Computed values

Within DFT-PBEsol, a sheet of NaBiCl4 is found to have an ionization energy of 7.5 eV.

Ag2SiO3 (Cmcm) was studied in DFT-r2SCAN, where its mean electron mass equals 0.69 m_e.